Calculated properties

At the PBE level, the face-centered cubic Au (111) surface (9.4-Å-thick slab) shows a density of states within about 0.2 eV of the Fermi level of 0.301 states/eV per atom.